ScCuGa in Pnma was studied in PET-MAD-S 1.6 (machine-learned potential), where its cell volume per atom equals 16.4 Å3/atom.
Within DFT (r2SCAN), a (100)-oriented surface of KAuO₂ (potassium aurate) in Cmcm (4.3 Å thick film) is found to have an ionization potential of 3.71 eV.
Cs2InCrCl6 in Fm-3m was studied in DFT-PBEsol (remark: not the ground state), where its ΔEf equals -1.51 eV/atom.
Within DFT-PBEsol, Cd_Ag in CaMgAgGa in F-43m (on 1 of 8 sublattice sites) is found to have a substitution energy E_sub of -0.10 eV.